Calculated properties

When a Hf atom (bonded to 5 O at 2.04 to 2.14 Å and 1 F at 2.28 Å; bonded to the added F; 2.9 Å into the amorphous HfO2 from the electrode's outer plane) at F on O's site (1.8 Å into the amorphous HfO2 from the electrode's outer plane) in a stack of Ti₃AlC(001)/a-HfO₂/Ti₃AlC(001) stack is calculated with r2SCAN ΔSCF (remark: atoms' shifts narrowly missed their lab check; one small model of the interface; the stack's own moments are left out; a final state screened by an electron from the metal, up to 1 eV under the poorly screened one; the oxide's binding energies are probably too high), the Hf 4f binding energy relative to gas-phase HfF₄ (solid referenced to the Fermi level, gas to the vacuum level) is -8.12 eV.